Simulation summary

DFT-HSE06 predicts that SrCa3N2F2 (space group R-3m) has an E_form of -2.00 eV atom⁻¹.

DFT-HSE06 gives Cs2Au2Zn2TeSe3 (space group Cm) an E_form of -0.83 eV atom⁻¹.

DFT-PBEsol gives Cd4SnS5 (space group I4/mmm) an E_form of -0.54 eV atom⁻¹.

DFT (LDA) predicts that HgMg3S2Te2 (space group P3m1) (remark: doubtful: it includes the strain energy of another functional's geometry) has an E_form of -0.90 eV atom⁻¹.